Simulation summary

Q: What does r²SCAN+rVV10 give for orthorhombic Na2PdP [Cmcm, orthorhombic]?
A: The lowest zone-center optical phonon frequency is 48 1/cm and the maximum zone-center phonon frequency without the nonanalytic correction is 355 1/cm.

Task: estimate the r2SCAN meta-GGA result for monoclinic MnGa4O8 [C2/m, monoclinic].
Answer: lowest zone-center optical phonon frequency 110 1/cm

Task: estimate the r2SCAN meta-GGA result for monoclinic HfMoO4 [P2/c, monoclinic].
Answer: lowest zone-center optical phonon frequency 113 1/cm

Q: What does r²SCAN+rVV10 give for Zr2Se3S3 [Pm]?
A: The lowest zone-center optical phonon frequency is 71 1/cm, the top of the phonon spectrum at Γ with the LO–TO correction applied is 530 1/cm and the average frequency of the IR-active modes is 201 1/cm.

Task: estimate the r2SCAN meta-GGA result for antiperovskite Ca3AuN.
Answer: lowest zone-center optical phonon frequency 70 1/cm and maximum zone-center phonon frequency without the nonanalytic correction 331 1/cm

Q: What does r²SCAN+U give for monoclinic NiWO4 [P2/c, monoclinic]?
A: The lowest zone-center optical phonon frequency is 99 1/cm.

Q: What does r²SCAN+rVV10 give for rhombohedral Sc5SbTe4 [R-3m, rhombohedral]?
A: The lowest zone-center optical phonon frequency is 64 1/cm and the maximum zone-center phonon frequency without the nonanalytic correction is 227 1/cm.

Task: estimate the r²SCAN+U result for tetragonal Ca3Fe2Zr2SiO12 [I41/acd, tetragonal].
Answer: lowest zone-center optical phonon frequency 77 1/cm

Q: What does r2SCAN meta-GGA give for rhombohedral Gd3InO6 [R-3, rhombohedral]?
A: The lowest zone-center optical phonon frequency is 78 1/cm.

Task: estimate the r²SCAN+rVV10 result for Ca3Ge2P4 [P21/c].
Answer: lowest zone-center optical phonon frequency 56 1/cm, top of the phonon spectrum at Γ with the LO–TO correction applied 399 1/cm and highest principal value of the static permittivity tensor ε(0) 16.3

Q: What does r2SCAN meta-GGA give for hexagonal GdInO3?
A: The lowest zone-center optical phonon frequency is 64 1/cm.

Q: What does r²SCAN+U give for rhombohedral NiGeO3 [R-3, rhombohedral]?
A: The lowest zone-center optical phonon frequency is 180 1/cm.

Q: What does r²SCAN+D4 give for monoclinic CdS2O3·2H2O [P21/c, monoclinic]?
A: The lowest zone-center optical phonon frequency is 28 1/cm, the top of the phonon spectrum at Γ with the LO–TO correction applied is 3660 1/cm and the out-of-plane ε_0 is 6.70.